formula	space group	case	method	remark	result
PdCoTe₆	P1̄	-	r²SCAN	-	average Bader volume per Co atom 12.3 Å3; average Bader volume per Pd atom 18.8 Å3; average Bader volume per Te atom 29.3 Å3
Au₂Ag₂Cu₇	P1̄	-	r²SCAN	-	Vzz at the Au nucleus -11.1 ×10²¹ V/m²; EFG asymmetry (Au) 0.67; Au quadrupolar coupling constant CQ (absolute value) 147 MHz; highest-frequency Au NQR line 79.0 MHz
PdMgCe	P6̄2m	-	r²SCAN	-	optical absorption per unit volume of a small spherical particle in water between 400 and 700 nm 24 μm²/μm³; optical absorption per unit volume of a small spherical particle in water between 700 and 1350 nm 5.7 μm²/μm³
Ga₃Rh₄Co	Pmmm	-	r²SCAN	-	n(Ga 4p) per atom summed over filled states 2.1; band center ε_4p − EF of occupied Ga states -4.42 eV
C	Fd3̄m	P-P pair (P_C–P_C)	r²SCAN	P_C–P_C(0) is lower with its parts further apart; P_C–P_C(-1) is lower with its parts further apart	transition level ε(0/1-) measured from the VBM 4.36 eV
AuPtSbO₆	C2/c	-	r²SCAN	-	magnetic moment 0.00 μB per atom
Rh₃Fe₂	P3̄m1	-	r2SCAN + spin-orbit coupling	-	local orbital moment on Fe for spin quantisation along the c axis 0.059 Bohr magnetons; m_orb(Fe) for M ∥ a 0.062 Bohr magnetons
IrLa₃Se₂	Fddd	-	r2SCAN+rVV10	-	Vzz at the Ir nucleus -44.9 ×10²¹ V/m²; EFG asymmetry (Ir) 0.36; Ir quadrupolar coupling constant CQ (absolute value) 886 MHz; highest-frequency Ir NQR line 452 MHz
ordered InAs₀.₈₇₅P₀.₁₂₅	F4̄3m	In vacancy (V_In), Wyckoff position 16e (0.13, 0.13, 0.13), at the chemical potential limit most favorable to the defect	r2SCAN+rVV10 with HSE06 band edges	-	defect formation energy at the valence band maximum (q = +3) 1.99 eV; defect formation energy at the valence band maximum (q = +2) 2.27 eV
V₃Zn₂O₈	P1	-	r2SCAN+U	-	magnetic moment 0.00 μB per atom
Be₂Ag₂F₇	C2/m	-	r2SCAN shifted to the HSE06 gap	-	direct absorption coefficient at 589 nm 3.3 per μm
AuLi₅O₄	C2/m	197Au Mössbauer spectrum	r²SCAN	-	Au Mössbauer ΔEQ 2.42 mm/s; Vzz at the Au nucleus 22.8 ×10²¹ V/m²; EFG asymmetry (Au) 0.09